DFT results

TmCsSiS4 (P2_12_12_1)
functional: r2SCAN+rVV10
remark: 4f levels left out
gap slope with pressure: -29.9 meV/GPa
calculated gap slope with log volume: 0.88 eV
calculated least direct gap slope with log volume: 0.91 eV
hydrostatic bulk modulus: 29.5 GPa

Ca3Hf3WN8 (R-3m)
functional: DFT (r2SCAN)
gap slope with pressure: -8.5 meV/GPa
calculated gap slope with log volume: 1.45 eV
calculated least direct gap slope with log volume: 1.45 eV
hydrostatic bulk modulus: 170 GPa